We ran HSE06 ΔSCF on r2SCAN+rVV10 geometries on a surface O atom (bonded to H and Si, and to Si of the adsorbate; donating an H bond to O; level with the adsorbate-free surface's top heavy atom) beside intact adsorbed SiCl2 on silanol-terminated SiO₂ (α-cristobalite, (101) face) with 4.9 single ≡Si–OH sites per nm² (adsorbed at a surface density of 0.61 × 10¹⁴ per cm²) (remark: its lab check passed, but had no case like this; at best metastable, as a reacted form is lower) and found that its core-level O 1s binding energy (from the vacuum level of the adsorbate-free surface, calibrated to one measured line) is 539.52 eV and its core-level O 1s binding-energy shift (relative to the substrate's own line) is 1.56 eV.
When a surface O atom (bonded to 3 Hf, and to Hf of the adsorbate; 1.3 Å below the adsorbate-free surface's top heavy atom) beside reacted Hf(NMe2)4 (split into C6H18HfN3 (on Hf and O) and C2H7N (with H from the slab, with no bond to the surface)) on HfO₂(-111) (monoclinic, hydroxylated, 2.3 terminal OH nm⁻² + 2.3 bridging OH nm⁻²) (adsorbed at a surface density of 0.76 × 10¹⁴ per cm²) is calculated with r2SCAN ΔSCF on r2SCAN+rVV10 geometries (remark: its lab check passed, but had no case like this; other products may be lower), the core-level O 1s binding energy (from the vacuum level of the adsorbate-free surface, calibrated to one measured line) is 535.14 eV, the core-level O 1s binding-energy shift (relative to the substrate's own line) is -0.06 eV, the initial-state part of the O 1s shift (relative to the substrate's own line) is -0.05 eV and the final-state (screening) part of the O 1s shift (relative to the substrate's own line) is -0.01 eV.
When a surface O atom (bonded to H and Al, and to Zn of the adsorbate; 0.2 Å below the adsorbate-free surface's top heavy atom) beside reacted ZnEt2 (split into C2H5Zn (on O) and C2H5 (on Al)) on non-crystalline Al₂O₃ carrying 7.2 OH per nm² of surface (adsorbed at a surface density of 0.45 × 10¹⁴ per cm²) is calculated with HSE06 ΔSCF on r2SCAN+rVV10 geometries (remark: its lab check passed, but had no case like this; one small patch, and a learned potential made the glass; the surface is metastable, as it has a lower form; other products may be lower), the core-level O 1s binding energy (from the vacuum level of the adsorbate-free surface, calibrated to one measured line) is 537.18 eV and the core-level O 1s binding-energy shift (relative to the substrate's own line) is 1.19 eV.